Calculated properties

Formula	Symmetry	System	Method	Remark	Result
Ta₈VCrC₈	P4/m, No. 83	-	PBEsol	doubtful: the cells may be in different spin or electronic states, so their differences needn't come from the stated change	energy of mixing from Ta4CrC4 and Ta4VC4 in the I4/m structure 1.107 meV/atom
ordered W₀.₅Mo₀.₅S₀.₂₅Te₁.₇₅	P3m1, No. 156	Nb-on-W substitution (next to 6 Te), 1/6 substitution	r2SCAN+rVV10	-	lattice constant a 3.502 Å; lattice constant c 27.87 Å; mean distance from the doped site to its 6 nearest neighbours 2.756 Å; change in volume per atom 0.288 %
Hf2Mn3Fe	P63/mmc	-	PET-OMat-S (machine-learned potential)	-	shear modulus (Hill average) 54.26 GPa; Young's modulus (Hill average) 146.3 GPa; elastic constant C11 217.0 GPa; elastic constant C12 127.8 GPa; elastic constant C13 123.9 GPa; elastic constant C33 260.5 GPa
Cd₇Se₆Te	R3m, No. 160	-	WC	-	calculated gap between filled and empty levels 0.000 eV
Mg3Y4Ru2	P2/m	neutral Mg-on-Ru antisite, 36-atom cell, from the pure elements	HSE06	doubtful: it includes the strain energy of another functional's geometry	formation energy 1.17 eV
CaZnIn5	P4/mmm	Ga substituting for In (12-fold site), 1 in 20	r2SCAN+rVV10+SOC	doubtful: it includes the strain energy of another functional's geometry	substitution energy 0.27 eV
Sn2NiF6	P-3	(10-10) surface, 5.1 Å film	HSE03	-	magnetic moment 0.22 μB per atom
PtPdCu2	Fm-3m	-	r²SCAN	-	volume 13.3 Å³ per atom
TeSe	P2₁2₁2₁, No. 19	-	PBEsol	-	volume 28.5 Å³ per atom
Cd₆S₂Se₃Te	P31m, No. 157	neutral Cd vacancy defect (next to 2 S, 1 Se and 1 Te), 36 atoms per supercell	HSE06	doubtful	net spin moment of the cell 2 μB
Rb₂TiF₅	Immm, No. 71	(100) surface, film 10.0 angstroms in thickness	optB88-vdW	doubtful: it includes the strain energy of another functional's geometry	surface energy 0.58 J/m²
Pd7Al3	C2/m	-	MACE-MPA-0 (machine-learned potential)	-	volume 14.9 Å³ per atom
KHSe3	P-1	(001) surface, 18.9 Å film	PBEsol	-	ionization energy 4.84 eV
RhGa₄	P4̄2₁c, No. 114	(001) surface, film 6.5 angstroms in thickness	HSE06	-	work function 4.47 eV
ordered PbSe₀.₄Te₀.₆	I4/mmm, No. 139	-	LDA	-	calculated band gap 0.22 eV
hexagonal WSi₂	P6₂22, No. 180	Mo-on-Si substitution, 1/18 substitution	TM	doubtful: it includes the strain energy of another functional's geometry	substitution energy 2.74 eV
GeSi7	P2/c	neutral Si vacancy (site 4 of 4), 32-atom cell, Si-rich	HSE06	doubtful: it includes the strain energy of another functional's geometry	formation energy 4.29 eV
Ba₂SnTe₃	P3̄m1, No. 164	(112̄0) surface, film 7.1 angstroms in thickness	LDA	doubtful: it includes the strain energy of another functional's geometry	surface energy 0.67 J/m²
CsPbAs	R3m, No. 160	(010) surface, film 15.3 angstroms in thickness	HSE06	-	calculated band gap 0.83 eV
ordered In₀.₃₇₅Ga₀.₆₂₅P₀.₆₂₅As₀.₃₇₅	Pmm2, No. 25	neutral As vacancy defect (next to 2 Ga and 2 In), 32-atom simulation cell, with respect to the elemental phases	PBEsol	-	formation energy 2.04 eV
Zr2O	P-3m1	N substituting for O, 1 in 9	PBEsol	-	density of states within about 0.4 eV of the Fermi level 0.438 states/eV per atom
Hf₂Ti₂CN₃	R3m, No. 160	neutral Ti vacancy defect (next to 3 C and 3 N), 32 atoms per supercell	PBEsol	-	density of states within about 0.4 eV of the Fermi level 0.288 states/eV per atom
CsFeMo₂O₈	P3̄, No. 147	neutral Mo vacancy defect, 36 atoms per supercell	PBEsol	not the ground state; doubtful	calculated widest gap near the Fermi level 0.401 eV
VW₅Mo₆	Immm, No. 71	-	PBEsol	-	elastic Debye temperature 418.7 K
Ba₂CoZnN	P4/mmm, No. 123	-	PBEsol+DMFT	-	largest lasting moment of a d shell in the paramagnet 0.634 μB; largest instantaneous moment of a d shell 1.640 μB
BaCo₂Ga₅	Immm, No. 71	(010) surface, film 10.3 angstroms in thickness	HSE06	-	calculated band gap 0.00 eV
ordered InSe₀.₅S₀.₅	-	atomically thin sheet	r²SCAN	-	ionization energy 6.38 eV
ordered SrPb₂I₅.₅Br₀.₅	Pm, No. 6	-	HSE06	-	hole mass (harmonic mean over directions) 0.939 m_e
LiCuIn₂S₄	I4̄, No. 82	Zn-on-Cu substitution, 1/4 substitution	r²SCAN	-	lattice constant a 5.623 Å; lattice constant c 11.31 Å; mean distance from the doped site to its 4 nearest neighbours 2.356 Å; change in volume per atom 1.986 %
RhTe₆Cl₃	R3̄c, No. 167	Se-on-Cl substitution, 1/12 substitution	HSE06+D3(BJ)	-	calculated widest gap near the Fermi level 1.540 eV; calculated gap between filled and empty levels 0.000 eV
ScInGa₂O₆	Cm, No. 8	-	HSE06	-	lattice constant a 12.74 Å; lattice constant b 3.195 Å; lattice constant c 6.062 Å
PbCdZn₂Se₄	I4̄, No. 82	-	MACE-MPA-0+D3(BJ) (machine-learned potential)	without LO-TO splitting	highest zone-center phonon 202 cm⁻¹